{"formula": "*MoF5 → *MoF4 + *F on Mo(110) predosed with aluminum to 14.3 atoms nm⁻²", "case": "1.12 nm² surface supercell", "xc": "harmonic transition-state theory on r²SCAN+rVV10//rev-vdW-DF2", "remark": "the same calculation in rev-vdW-DF2 missed its lab check on clean surfaces' barriers; an adsorbed state may be short-lived; it may split as it lands; may be too fast, as any rise to the separated fragments isn't counted", "log10(k_1/s⁻¹), forward step, T = 200 °C": 12.2, "log10(k_1/s⁻¹), forward step, T = 300 °C": 12.3, "log10(k_1/s⁻¹), forward step, T = 400 °C": 12.4}
{"formula": "ZrC (zirconium carbide)", "sg": "Fm-3m", "case": "Ni diffusing by the vacancy mechanism, replacing carbon, with a carbon-site vacancy as its partner", "xc": "RPBE on r²SCAN geometries", "remark": "the same calculation in r2SCAN missed its lab check", "activation energy for diffusion with a frozen-in vacancy concentration [eV]": 2.29}
{"formula": "fluorinated (-111) surface of monoclinic HfO2 with 18.3 F atoms per nm²", "case": "ligand transfer F* + HBr → Br* + HF, which hands Br to a top Hf atom (originally bonded to 5 F and 3 O), surface unit cell of 1.31 nm²", "xc": "rev-vdW-DF2//r²SCAN+rVV10", "remark": "r2SCAN+rVV10 missed its lab check on barriers; a higher saddle may lie on the way; a lower path may exist; a surface atom is also pulled from its site; other bonds change too; the product has a lower form; the saddle covers only part of the step; the starting site has a lower form; the surface is metastable, as it has a lower form", "largest cumulative energy rise from any state to a later one on the reaction and desorption pathway [eV]": 0.93}
{"formula": "4H-silicon carbide", "case": "Si-Ti pair (Si_C–Ti_Si), 4H polytype, charge +3, spin 1/2, on the quasi-cubic site of C and the quasi-cubic site of Si, about Cs symmetry, nucleus: Si with 3 C at 1.78 to 1.88 Å and 1 Ti at 2.25 Å, 2.25 Å from the atom with the most spin", "xc": "PBEsol on HSE06 geometries", "remark": "the ground state is unsure; the isotropic part lacks core polarization", "isotropic HFCC of ²⁹Si [MHz]": 11.5, "b(²⁹Si) (A∥ = a + 2b) [MHz]": 1.82}